formula, symmetry, case, theory, remark, result
InAl3AsSb3, Cm, at 3 GPa, PBE0-1/3, -, calculated E_gap 2.2 eV
LaAg4Al2, I4/mmm, -, r2SCAN+D3(BJ)-ATM+SOC, -, volume per atom 19 Å³ per atom
In2HfBr2I4, "C2/m, No. 12", -, GGA-PBEsol, doubtful, average electron effective mass 0.91 m_0
Mg2Cd4SeS3Te2, "P1, No. 1", -, GGA-PBEsol, -, GH 15.42 GPa; VRH-averaged elastic modulus E 41.96 GPa; frequency of the highest optical mode at Γ in the computed cell 336.7 cm⁻¹; excess enthalpy over a mechanical mixture of Imm2 MgCd2S2Te and Imm2 MgCd2Se2Te 1.320 meV atom⁻¹; ν (Hill average) 0.361; longitudinal wave velocity of the polycrystalline aggregate 3.898 km/s
ordered Hf0.75Ti0.25P, "P3m1, No. 156", at p = 2.5 GPa, r2SCAN+SOC, -, DOS near EF (about ±0.2 eV) 0.275 states/eV per atom
Ti2Ru, P4/mmm, -, HSE12, -, DOS near EF (about ±0.2 eV) 0.501 states/eV per atom
BTe, "P-3m1, No. 164", -, HSE06+D3, -, volume per atom 21 Å³ per atom
ZrNbAl4, "F-43m, No. 216", "biaxial ε∥ = +1%, (001) plane", r²SCAN, without LO-TO splitting, highest phonon wavenumber at q = 0 (without LO–TO splitting) 512 cm⁻¹
HfZr2PbO8, I-42m, at 5 GPa, GGA-PBEsol, -, volume per atom 11 Å³ per atom
K3Ag3Bi2, R-3m, -, GGA-PBEsol, doubtful, ⟨ε∞⟩ 11.15; zero-frequency electronic refractive index (directional average) 3.339
ordered Mg0.25Cd0.75B2, "P6/mmm, No. 191", -, GGA-PBEsol, -, formation enthalpy 0.3 eV atom⁻¹
Al2B2SbAs3, "Cm, No. 8", -, GGA-PBEsol, -, formation enthalpy 0.1 eV atom⁻¹
Sn2Zn3Te5, I-4m2, -, r²SCAN, -, calculated minimum direct band gap 0.875 eV
BaRhIrAl2, "I-4m2, No. 119", -, PET-OMat-S (machine-learned potential), without LO-TO splitting, highest phonon wavenumber at q = 0 (without LO–TO splitting) 346 cm⁻¹
CaMgAu2Sn, "I-4m2, No. 119", -, SevenNet-0 (machine-learned potential), -, lowest ω_opt(Γ) (< 0 if imaginary) 35.69 cm⁻¹
Hf4SiP, "I422, No. 97", -, SevenNet-0 (machine-learned potential), -, formation enthalpy -0.9 eV atom⁻¹
SnGe, P-6m2, -, GGA-PBEsol, -, DOS near EF (about ±0.4 eV) 0.105 states/eV per atom
Mg3Y, "Pm-3m, No. 221", -, GGA-PBEsol, -, DOS near EF (about ±0.2 eV) 0.899 states/eV per atom; mean Fermi speed 4.384 10⁵ m/s; isotropically averaged Drude plasma energy 4.774 eV; ⟨ρλ⟩ (orientational average) 11.21 10⁻¹⁶ Ω m²
La2PtSe, "R-3m, No. 166", -, HSE06, -, calculated E_gap 0.0 eV
AgPbCl3, "Pm, No. 6", -, SevenNet-0 (machine-learned potential), -, GH 2.64 GPa; VRH-averaged elastic modulus E 7.49 GPa; ν (Hill average) 0.417; longitudinal wave velocity of the polycrystalline aggregate 2.127 km/s; transverse elastic wave velocity in the polycrystal 0.801 km/s; Debye temperature (elastic) 83.55 K
ZnAsS3, "C2/m, No. 12", "biaxial ε∥ = +1%, (001) plane", PET-MAD-S 1.6+D3(BJ) (machine-learned potential), without LO-TO splitting, highest phonon wavenumber at q = 0 (without LO–TO splitting) 418 cm⁻¹
Ca2Ag3La, P4/mmm, on the lattice of Ca2Mg3La, LDA, -, DOS near EF (about ±0.2 eV) 0.804 states/eV per atom
Ti3C2Ta, "P6_3/mmc, No. 194", -, PBEsol+DMFT, -, largest lasting magnetic moment of any d shell in the paramagnetic regime 0.089 Bohr magnetons; largest instantaneous d-shell magnetic moment 1.534 Bohr magnetons; m*/m_band 1.065
VRhSb, "F-43m, No. 216", -, LDA, -, volume per atom 18 Å³ per atom